DFT results

Crystal, Symmetry, Case, Theory, Remark, Emission FWHM at 0 K for hole capture in charge state -1 [eV]
monoclinic hafnia, P21/c, "nearest-neighbor V_O–Mg_Hf pair, 3-fold Hf-coordinated O site, mean distance 2.08 Å, total magnetic moment 0 μB for q = 0 and 1 μB for q = -1, metastable configuration for q = 0", r2SCAN, the host also self-traps holes; such values missed their lab check, 0.51